According to r2SCAN+rVV10, Pmc21 AlInN2(010) [wurtzite (10-10)] on Pnma SrCO3(101) has a work of separation (WoS) of 0.85 J/m^2, a closest atomic contact across the interface of 2.38 Å and an interfacial dipole energy of 0.85 eV.
According to r2SCAN+rVV10, a P4_2/mnm MoO2(100)/Amm2 BaTiO3(100) stack (remark: this method failed a lab check: work of separation) has a work of separation (WoS) of 0.55 J/m^2.